{"compound": "LaIr2Ge2", "space_group": "P4/nmm", "system": "(100) surface, ending in LaIr2Ge2 over LaIr2Ge2", "method": "r2SCAN", "E_surf [J/m^2]": 1.34}
{"compound": "YMoB₄(211) slab", "space_group": "Pbam", "system": "terminated by YMoB₄ over YMoB₄", "method": "r2SCAN", "E_surf [J/m^2]": 2.48}
{"compound": "BaSc₂Bi₂S(100) slab", "space_group": "P4/mmm", "system": "terminated by half a layer of BaScS over ScBi₂", "method": "r2SCAN+rVV10", "E_surf [J/m^2]": 0.84}
{"compound": "C₆H₆CdN₁₀O₂S(010) slab", "space_group": "P-1", "system": "terminated by H over half a layer of H and O", "method": "r2SCAN+rVV10", "E_surf [J/m^2]": 0.12}
{"compound": "UFeGa₅(001) slab", "space_group": "P4/mmm", "system": "terminated by half a layer of Fe over 2 Ga", "method": "r2SCAN", "E_surf [J/m^2]": 1.58}
{"compound": "Sr₂V₃O₈(110) slab", "space_group": "C2/m", "system": "terminated by O over O and SrV", "method": "r2SCAN+U", "E_surf [J/m^2]": 0.72}
{"compound": "Hf₂MnCo(100) slab", "space_group": "P4/mmm", "system": "terminated by half a layer of Hf over MnCo", "method": "r2SCAN", "E_surf [J/m^2]": 2.30}
{"compound": "Zn₂InPN₄(110) slab", "space_group": "Pmn2₁", "system": "terminated by In over N", "method": "r2SCAN", "E_surf [J/m^2]": 1.44}
{"compound": "gamma-boron(001) slab", "system": "terminated by B over B and 3 B", "method": "r2SCAN", "E_surf [J/m^2]": 2.69}
{"compound": "C₂₂H₁₈CuLu₂N₂O₁₈(001) slab", "space_group": "P-1", "system": "terminated by H (out of HO) over O (out of HO) and CO", "method": "r2SCAN+rVV10", "E_surf [J/m^2]": 0.40}
{"compound": "SrAu₂O₄(110) slab", "space_group": "I4₁/a", "system": "terminated by half a layer of Au over O", "method": "r2SCAN", "E_surf [J/m^2]": 1.43}
{"compound": "ScCoC₂(001) slab", "space_group": "P4/nmm", "system": "terminated by ScC over C", "method": "r2SCAN", "E_surf [J/m^2]": 1.68}
{"compound": "C₆H₈MnO₄(010) slab", "space_group": "C2/c", "system": "terminated by MnH₂O₂ over 2 H", "method": "r2SCAN+rVV10", "E_surf [J/m^2]": 0.34}
{"compound": "UAu₂Al(100) slab", "space_group": "Pnma", "system": "terminated by 2 Au over Al", "method": "r2SCAN", "E_surf [J/m^2]": 1.27}
{"compound": "tetragonal Ba₂YCu₃O₆(103) slab", "system": "terminated by O over O and O", "method": "r2SCAN", "E_surf [J/m^2]": 0.93}
{"compound": "K₂NdP₂S₇(10-3) slab", "space_group": "P2₁/c", "system": "terminated by half a layer of S over half a layer of K₄S₈, half a layer of S and P", "method": "r2SCAN+rVV10", "E_surf [J/m^2]": 0.28}
{"compound": "Zr₂PS₂(0001) slab", "space_group": "R-3m", "system": "terminated by S over Zr", "method": "r2SCAN+rVV10", "E_surf [J/m^2]": 0.17}
{"compound": "Gd6MoO12", "space_group": "R-3", "system": "(21-34) surface, ending in GdO2 over Gd4MoO8", "method": "r2SCAN", "E_surf [J/m^2]": 1.15}
{"compound": "Ba₂Cu₂FeF₁₂(010) slab", "space_group": "P-1", "system": "terminated by F over F and BaCuF", "method": "r2SCAN", "E_surf [J/m^2]": 0.64}
{"compound": "Ca₅Zn₄(001) slab", "space_group": "C2/m", "system": "terminated by half a layer of Ca over CaZn", "method": "r2SCAN", "E_surf [J/m^2]": 0.65}
{"compound": "K₂InCl₅·H₂O(100) slab", "space_group": "Pnma", "system": "terminated by 2 H over O, Cl and 2 Cl", "method": "r2SCAN", "E_surf [J/m^2]": 0.19}
{"compound": "HfNi2Si2", "space_group": "I4/mmm", "system": "(103) surface, ending in Ni over Si", "method": "r2SCAN", "E_surf [J/m^2]": 1.79}
{"compound": "Ta₂CSe₂(0001) slab", "space_group": "P-3m1", "system": "terminated by Se over Ta", "method": "r2SCAN+rVV10", "E_surf [J/m^2]": 0.21}
{"compound": "Mg₃HgTe₄(100) slab", "space_group": "P-43m", "system": "terminated by half a layer of Mg over 2 Te", "method": "r2SCAN+rVV10", "E_surf [J/m^2]": 0.57}
{"compound": "PrCuSb₂(101) slab", "space_group": "P4/nmm", "system": "terminated by Sb over CuSb", "method": "r2SCAN", "E_surf [J/m^2]": 0.77}
{"compound": "Sc2Te3", "space_group": "Fddd", "system": "(010) surface, ending in Sc2Te3 over Sc2Te3", "method": "r2SCAN+rVV10", "E_surf [J/m^2]": 0.51}
{"compound": "β-arsenic telluride(01-111) slab", "space_group": "R-3m", "system": "terminated by Te over As", "method": "r2SCAN+rVV10", "E_surf [J/m^2]": 0.29}
{"compound": "rhombohedral sodium hexafluoroarsenate(10-14) slab", "space_group": "R-3", "system": "terminated by F over F", "method": "r2SCAN", "E_surf [J/m^2]": 0.24}
{"compound": "Sr₃AuSn₃(010) slab", "space_group": "C2/m", "system": "terminated by Sr₃AuSn₃ over Sr₃AuSn₃", "method": "r2SCAN", "E_surf [J/m^2]": 0.85}
{"compound": "Ba₃Ge₅(110) slab", "space_group": "Cmcm", "system": "terminated by Ge over Ba", "method": "r2SCAN", "E_surf [J/m^2]": 0.66}
{"compound": "nickel arsenic sulfide(100) slab", "space_group": "P2₁3", "system": "terminated by AsS over 2 Ni", "method": "r2SCAN", "E_surf [J/m^2]": 0.55}
{"compound": "τ-boride Nb₂Co₂₁B₆(111) slab", "system": "terminated by 3 Co over 3 Co and 3 B", "method": "r2SCAN", "E_surf [J/m^2]": 2.73}